Crystal	Space group	System	Theory	Remark	Result
CdSnSCl2	Cmcm	isolated sheet, 2L	rVV10	-	energy of cleavage 0.6 J/m^2
Pd3In2Sb	Cmcm	-	PBEsol	-	bulk modulus B 116 GPa
LaB4C4	P-6m2	-	optPBE-vdW	-	electronic density of states near the Fermi level (within about 0.4 eV) 0.347 states/eV per atom
CaZn3F8	Cm	neutral missing Zn atom (site 1 of 3), 36-site supercell, all Δμ = 0 relative to the elemental phases	SevenNet-l3i5 (machine-learned potential)	-	formation energy 7.5 eV
MgScInS4	Imma	Te substituting for S (next to 1 In, 1 Mg and 2 Sc), 1 in 16	BLYP	-	calculated maximum gap around the Fermi energy 0.353 eV; calculated HOMO-LUMO gap 0.353 eV
Cu2ZnSnS4 (copper zinc tin sulphide)	I-4	Mo at the Sn position, site fraction 1/5	r2SCAN	-	net spin magnetisation per cell 2 μB
TiIrPdCu	F-43m	Ru at the Ir position, site fraction 1/8	PBEsol	-	electronic density of states near the Fermi level (within about 0.4 eV) 0.358 states/eV per atom
HfWN2	P-6	-	BLYP	doubtful: it includes the strain energy of another functional's geometry	E_form -1.1 eV/atom
HfTiZn2	P4/mmm	neutral Ti-on-Hf antisite, 32-atom cell	HSE06	-	calculated HOMO-LUMO gap 0.000 eV
BaNiF4 (barium nickel tetrafluoride)	Cmc2_1	(010)-oriented surface, d_slab = 21.6 Å	PBEsol+U	-	largest single-site spin moment (m_max) 1.872 μB
USn3	Pm-3m	(111) surface, 5.2 Å film	HLE17	not the ground state; doubtful	net magnetic moment μ 1.0 Bohr magnetons per atom
Y4ZnGa3	Pmm2	-	vdW-DF2	-	electronic density of states near the Fermi level (within about 0.4 eV) 1.002 states/eV per atom